Q: What does DD-PBE0 give for interstitial H in amorphous In-Ga-Zn oxide (In:Ga:Zn = 3:1:2) (mean over samples) (remark: a learned potential made the glass; not checked against measurements; some of its traps are shallow in r2SCAN, and may ionise in a larger cell)?
A: The +1/-1 transition level depth below the conduction band edge, from the global-minimum site of each charge state is -0.51 eV.